Calculations on CaMn4BiO7 (space group C2) with PBE+U yield a largest single-site spin moment (m_max) of 4.480 Bohr magnetons. Calculations on orthorhombic BiCrNi2O6 (space group No. 40) with r²SCAN yield a largest single-site spin moment (m_max) of 1.630 Bohr magnetons. With r²SCAN, we obtain for monoclinic Rb3Mn8O17 (space group No. 8) a largest single-site spin moment (m_max) of 3.110 Bohr magnetons. With DFT-LDA, we obtain for Mn2P2O7 (space group C2/m) (started as C2/m) a largest single-site spin moment (m_max) of 4.055 Bohr magnetons.